{"compound": "PbB5O7F3", "space_group": "Cmc21", "method": "r2SCAN", "EFG tensor eigenvalue Vzz for Pb [×10²¹ V/m²]": 14.8, "Pb quadrupolar asymmetry parameter ηQ": 0.20}
{"compound": "Al3RhNb2", "space_group": "P63/mmc", "method": "r2SCAN", "shear modulus of elasticity [GPa]": 101, "Young's modulus of elasticity [GPa]": 254, "Poisson's ratio ν": 0.26, "calculated density [g cm⁻³]": 6.64, "bulk modulus B [GPa]": 175, "AU": 0.07}
{"compound": "Al8V4Sc", "space_group": "I4/mmm", "method": "r2SCAN", "V/N [Å3/atom]": 16.5}
{"compound": "AgCoS2", "space_group": "P63/mmc", "method": "HSE06", "theoretical Eg^dir [eV]": 2.27, "theoretical band gap with SOC [eV]": 1.22}
{"compound": "KPuV2O8", "space_group": "C2/m", "method": "r²SCAN+U", "EFG tensor eigenvalue Vzz for K [×10²¹ V/m²]": -1.53, "K quadrupolar asymmetry parameter ηQ": 0.58, "K quadrupolar coupling constant CQ (absolute value) [MHz]": 2.23, "position of the highest-frequency peak in the potassium NQR spectrum [MHz]": 1.18, "EFG tensor eigenvalue Vzz for V [×10²¹ V/m²]": -2.98, "V quadrupolar asymmetry parameter ηQ": 0.80}
{"compound": "Sn2PdRhLa", "space_group": "P21/m", "method": "r2SCAN", "4d orbital population per Pd atom (occupied states)": 9.3, "palladium 4d band centre (filled states only, Fermi level at zero) [eV]": -3.24, "5s orbital population per Sn atom (occupied states)": 1.3, "tin 5s band centre (filled states only, Fermi level at zero) [eV]": -7.74, "5p orbital population per Sn atom (occupied states)": 2.6, "tin 5p band centre (filled states only, Fermi level at zero) [eV]": -2.85}
{"compound": "NpLa2Tl3Te6", "space_group": "C2/m", "method": "r²SCAN+rVV10", "density of states effective mass for electrons [m₀]": 2.5, "effective DOS Nc (T = 300 K) [cm^-3]": 9.8e+19, "energy distance to the next-lowest conduction band with the same spin orientation [eV]": 0.03, "effective hole mass [m₀]": 0.34, "hole density-of-states effective mass [m₀]": 0.33, "effective density of states at the valence band edge at room temperature [cm^-3]": 4.7e+18}
{"compound": "Al3CuPr", "space_group": "I4mm", "method": "r2SCAN", "ħω_p (intraband, unscreened) [eV]": 4.57, "minimum unscreened plasma energy over polarizations [eV]": 4.02, "ħω of the lowest plasmon [eV]": 13.90, "absorptance averaged over the solar spectrum in the opaque limit [%]": 40, "VLT (10 nm film) [%]": 18, "energy width ΔE of the hyperbolic window [eV]": 0.00}
{"compound": "GdNi12B6", "space_group": "R-3m", "method": "r2SCAN", "enthalpy of formation [eV atom⁻¹]": -0.39}
{"compound": "C18H28F6O6Zn", "space_group": "P-1", "method": "r²SCAN+rVV10", "enthalpy of formation [eV atom⁻¹]": -0.57}
{"compound": "Bi2Co2TaSc", "space_group": "Pmn21", "method": "r2SCAN", "average volume of scandium atoms by Bader partitioning [Å³]": 11.6, "average volume of tantalum atoms by Bader partitioning [Å³]": 16.6, "average volume of cobalt atoms by Bader partitioning [Å³]": 16.0, "average volume of bismuth atoms by Bader partitioning [Å³]": 26.7}
{"compound": "SnCdRb2Br6", "space_group": "R-3", "method": "r²SCAN+rVV10", "distance between the nearest cadmium and bromine atoms [Å]": 2.76, "distance between the nearest tin and bromine atoms [Å]": 2.92, "distance between the nearest rubidium and bromine atoms [Å]": 3.43}
{"compound": "MgRa2PoO6", "space_group": "Fm-3m", "method": "r2SCAN", "distance between the nearest polonium and oxygen atoms [Å]": 2.06, "distance between the nearest magnesium and oxygen atoms [Å]": 2.15, "distance between the nearest radium and oxygen atoms [Å]": 2.98}
{"compound": "PtLuP", "space_group": "P-6m2", "method": "r2SCAN", "B0 [GPa]": 144}
{"compound": "ZnRu5Y2B2", "space_group": "P4/mbm", "method": "r2SCAN", "interband imaginary permittivity ε″ at 3 eV": 13, "interband imaginary permittivity ε″ at 5 eV": 10}
{"compound": "C31H16BF13N2", "space_group": "P1", "method": "r²SCAN + spin-orbit coupling", "valence-band spin splitting [meV]": 0.00, "conduction band spin-splitting energy [meV]": 0.00}